cubic Co$_{7}$Ni (Fm$\bar{3}$m), double counting: fixed, bands: pbesol, kelvin: 600 | PBEsol+DMFT at 600 K with a fixed double counting, paramagnetic | paramagnet's gap by DMFT: 0.0 eV | mass enhancement by DMFT: 2.20 | electronic heat capacity coefficient γ by DMFT, per formula unit: 123.5 mJ/(mol K²) | paramagnet's largest lasting local moment along one axis by DMFT: 0.79 μB | largest instantaneous local moment along one axis by DMFT: 1.62 μB